DFT results

| Crystal | Space group | Theory | Remark | net magnetization [Bohr magnetons per atom] |
|---|---|---|---|---|
| LaSiBO5 | No. 14 | HSE06 | - | 0.00 |
| strontium polonide | No. 225 | HSE06 | - | 0.00 |
| LuPt | No. 221 | r²SCAN | - | 0.00 |
| Ni5SiO7 | No. 12 | r2SCAN+U | - | 0.00 |
| LiCuCdGeS4 | I-4 | HSE06+D3 | - | 0.00 |
| GaSnTaO6 | No. 60 | HSE06 | - | 0.00 |
| SmIrIn | P63mc | r²SCAN | 4f moments left out | 0.00 |
| orthorhombic silver chromate | - | HSE06 | - | 0.00 |
| Sc3HfZrCN4 | No. 107 | r²SCAN | - | 0.00 |
| MgMoO3 | No. 2 | r2SCANh | - | 0.00 |
| ordered Zr0.5Ti0.5Ge0.5Si1.5 | No. 51 | r²SCAN | - | 0.00 |
| ScTaMn2Ni8 | No. 115 | r²SCAN | - | 0.83 |
| Ca5O4S | No. 166 | r²SCAN | - | 0.00 |
| HfTaB3 | Cmcm | r²SCAN | - | 0.00 |
| NbRe2Al | No. 225 | r²SCAN | - | 0.00 |
| In8Ga8Al16O47Te | No. 1 | HSE06 | - | 0.00 |